- Rh interstitial in a-Na$_{2}$Si$_{2}$O$_{5}$, charge state -1, averaged over the lowest-energy site in each cell: DFT (r2SCAN) (remark: this method missed its lab check; a learned potential made the glass) shortest interatomic distance from Rh 2.03 angstrom
- α-quartz SiO2 (space group P3221), Mg on Si's site next to interstitial Na, charge 0, spin 1/2, about C1 symmetry, nucleus: Si with 4 O at 1.60 to 1.64 Å, 1.64 Å from the atom with the most spin: PBEsol on HSE06 geometries Voronoi spin population of the atom 0.002 electrons
- amorphous In-Ga mixed oxide with a molar In-to-Ga ratio of 1:2, H atom (neighbours Ga at 1.61 Å (which has 3 O); nearest O at 2.71 and 2.76 Å) at an O vacancy holding one H (charge -1; as H on metal; the missing O was bonded to 3 Ga; nearest metals Ga at 1.9 Å, Ga at 2.1 Å, Ga at 2.4 Å, Ga at 2.7 Å and Ga at 3.4 Å): LAK on r2SCAN geometries (remark: such values missed their lab check, which had only other elements; a learned potential made the glass; it may ionize in a larger cell; metals trap two of the electrons, and in HSE06 such forms are almost never as stable as charge +1) ²H NMR quadrupolar coupling parameter C_Q 0.066 MHz, asymmetry parameter η of the electric field gradient tensor 0.12
- cubic BAs, yttrium substituting for boron, 1×10²⁰ cm⁻³ defects in the +2 charge state, Y displaced from the lattice site on relaxation, without phonon–carrier scattering: r2SCAN + T-matrix and Boltzmann transport (remark: this method missed its lab check on dopants that give free carriers; rough, as its electronic state depends on the k-points; sensitive to a small gap between the defect's levels) LTC at 300 K with a 20 nm boundary MFP 14.8 W m⁻¹ K⁻¹, LTC at 300 K with a 100 nm boundary MFP 29.6 W m⁻¹ K⁻¹, LTC at 300 K with a 1000 nm boundary MFP 43.7 W m⁻¹ K⁻¹
- beta-Si3N4 (space group P63/m), Ti on Si's site next to a vacancy of N, on the N site with 3 Si neighbours at a mean 1.73 Å, net spin 0 μB at charge +3 and 1 μB at charge +2, in a metastable form at charge +3: DFT (r2SCAN) (remark: one charge is never the lowest (negative U); one charge would lose its carrier to a band; such values missed their lab check) effective harmonic phonon energy of the q = +3 potential energy curve in the +3/+2 configuration coordinate diagram 27 meV, relaxation energy in charge state +2, from the equilibrium geometry of charge state +3 1.17 eV, S (q = +2, from the q = +3 geometry) 30, effective harmonic phonon energy of the q = +2 potential energy curve in the +3/+2 configuration coordinate diagram 35 meV, photoluminescence linewidth at 0 K for recombination of a conduction-band electron with the defect in charge state +3 0.46 eV
- amorphous In-Ga mixed oxide with a molar In-to-Ga ratio of 2:1, O atom (bonded to 2 In and 1 Ga; to 3 In and 1 Ga without the defect; 3.79 Å from the defect) at an O vacancy holding one H (charge +1; as H on metal; the missing O was bonded to 4 In; nearest metals In at 2.0 Å, In at 2.3 Å, In at 2.4 Å, In at 2.5 Å and In at 3.3 Å): DFT (r2SCAN) (remark: not checked against measurements; a learned potential made the glass; includes a lasting rearrangement of the glass; without the cell's charged background, about 0.2 eV higher per unit of positive charge; with the core hole its sign may differ) initial-state O 1s core-level binding energy shift relative to the O average in the defect-free film 0.18 eV, initial-state O 1s core-level binding energy shift relative to the same atom in the defect-free structure -0.07 eV
- SiH$_{3}$SiHSiH$_{3}$–H bond-breaking step Si$_{3}$H$_{8}$* → SiH$_{3}$SiHSiH$_{3}$* + H* on Si-terminated NiSi$_{2}$(111) with 5.2 CH$_{2}$CHCH$_{2}$ nm⁻² preadsorbed, 1.15 nm² surface supercell: harmonic transition-state theory on RPBE//rev-vdW-DF2 (remark: the surface itself rearranges; the layer has a lower arrangement that the search missed; the layer rearranges into a lower form than its reference; the search may have missed a lower arrangement of the layer; the barrier may be too low, as DFT didn't follow the whole path; the reactant is unbound in this method, so this means little) log10 of the forward rate constant in s⁻¹ at 200 °C -8.4, log10 of the forward rate constant in s⁻¹ at 300 °C -5.0, log10 of the forward rate constant in s⁻¹ at 400 °C -2.6
- initially clean buckled-dimer Si(100)-p(2×2) with 10.2 Cl atoms added per nm², one impact of a neutral 25 eV Xe atom, normal incidence, aimed 0.1 Å from the highest Si atom, on a line passing 1.85 Å from an Cl 1.0 Å above the top and 0.10 Å from an Si at the top, slab at 0 K: r2SCAN molecular dynamics (remark: one trajectory, not a mean) maximum depth d$_{max}$ of Xe below the topmost host atom (negative above it) -0.62 angstrom, closest-approach distance r$_{min}$ of the projectile to any chlorine atom 2.48 angstrom, closest-approach distance r$_{min}$ of the projectile to any silicon atom 2.02 angstrom, maximum Si recoil energy in the slab 2.83 eV, maximum Cl recoil energy in the slab 3.46 eV